Computed values

| formula | system | theory | remark | result |
|---|---|---|---|---|
| 2-atom Co cluster supported on TiN(111), where a full O layer sits in the lattice sites of the next N layer and one O in three bears H | most stable structure located, not reacted with the substrate | r2SCAN+rVV10 | this method missed its lab check; rests on an intact structure that is metastable against reacting with the surface; an idealized termination; the reference is hcp Co, though this method puts fcc lower | energy per metal atom referenced to the bulk phase of the metal 2.73 eV |
| cluster of 6 niobium atoms on an octahedrally coordinated (1T) PtSe2 monolayer | most stable structure located, not reacted with the substrate | GGA-PBEsol | the same calculation in r2SCAN+rVV10 missed its lab check; a much lower form may have been missed; a larger cell may hold a lower, longer shape; rests on an intact structure that is metastable against reacting with the surface; the flat form isn't level | energy per metal atom referenced to the bulk phase of the metal 2.02 eV; fragmentation energy, N → 3 + 3 atoms, both fragments adsorbed 2.31 eV |
| a 5-atom Nb cluster on bare β-Si3N4(0001) | lowest form found, unreacted with the surface | rev-vdW-DF2 | the same calculation in r2SCAN+rVV10 missed its lab check; an atom lies within the surface; a cluster reacted with the surface in this method; the surface is metastable, as it has a lower form; the flat form isn't level | energy per metal atom referenced to the bulk phase of the metal 0.27 eV |